crystal; system; method; remark; Y 3d5/2 core-level binding energy (CLBE, from the surface's pre-adsorption vacuum level, aligned to one measured peak) [eV]
hydroxylated bixbyite Y2O3(111), with 3.1 bridging OH per nm²; "surface Y atom (bonded to 6 O, and to Cl of the adsorbate; 1.5 Å below the adsorbate-free surface's top heavy atom; one of 4 alike) beside reacted HfCl4 (split into Cl3Hf (on O and Y) and Cl (on Y)), coverage 0.52 per nm²"; PBEsol ΔSCF on r²SCAN+rVV10 geometries; "its lab check passed, but had no case like this; its calibration, in a metal, may not carry over; other products may be lower; less sure for a transition metal in a compound"; 160.25